{"formula": "KAg3Ru2S6O24 (001) surface", "sg": "P-1", "xc": "DFT (r2SCAN)", "remark": "perhaps lowered by a distortion", "specific surface energy [J m-2]": 0.29}
{"formula": "AgNaCl2", "sg": "R-3m", "xc": "an optimally tuned hybrid (PBE-based)", "optimally tuned short-range exact-exchange fraction [%]": 39.4, "spread of the Wannier function used for tuning [Å²]": 5.56}